First-principles data

crystal	symmetry	functional	mean distance from Ge to its 6 nearest neighbours [Å]
SnGe2SiO8	P2	DFT-PBEsol	1.910
ordered Sn0.25Ge0.75O2	C222	DFT-PBEsol	1.912